First-principles data

* SrPb3Ti4O12 (Amm2), neutral lead vacancy (site 1 of 3), 40-atom host supercell: OFR2 theoretical widest gap near the Fermi level 1.129 eV, theoretical gap between filled and empty levels 0.821 eV
* MoCo2, film, in (001) orientation,, ~8 Å slab cut parallel to {0001} of the hexagonal parent structure, with Al occupying the outermost Co sites: HISS (remark: doubtful) work function 4.53 eV
* Ti5Co6Ni (Immm), (001) surface plane, d_slab = 11.8 Å: r2SCAN meta-GGA surface energy 2.39 J/m2
* ZrVPt6 (P4/mmm), neutral zirconium vacancy, 32-atom host supercell: DFT (PBEsol) (remark: doubtful) net spin moment of the cell 2.486 μB
* HfZr2 (P6/mmm): DFT (PBEsol) density of states within about 0.4 eV of the Fermi level 0.898 states/eV per atom
* MgLa2VO6 (R-3), (11-20) surface plane, d_slab = 8.3 Å: DFT (PBEsol) (remark: doubtful: the result may have an error that comes from the set-up or the analysis) largest spin moment on one atom 1.001 μB
* Ce3InC (R-3m), Ge substituting for In, 1 in 7: DFT (PBEsol) lattice constant a 6.919 Å, lattice constant c 8.471 Å, mean distance from the doped site to its 12 nearest neighbours 3.383 Å, change in volume per atom -0.989 %
* TiMnPtAl (F-43m), cobalt dopant on a platinum site, substitution level 1/8: DD-r2SCANH theoretical widest gap near the Fermi level 0.238 eV, theoretical gap between filled and empty levels 0.238 eV, net spin moment of the cell 5 μB, largest spin moment on one atom 4.145 μB
* Ag5In (R3m), Sn substituting for In, 1 in 4: r2SCAN+rVV10 substitution energy 0.36 eV
* MgZn2Al2 (I4/mmm), (100) surface, 7.7 Å film: HSE06 hybrid DFT (remark: doubtful) work function 4.07 eV
* Ag2PdSnF8 (P-1), (110) surface plane, d_slab = 3.7 Å: DFT (PBEsol) electron affinity 5.37 eV
* Al5N3O3 (Pmm2): DD-r2SCANH theoretical widest gap near the Fermi level 6.662 eV, theoretical gap between filled and empty levels 6.662 eV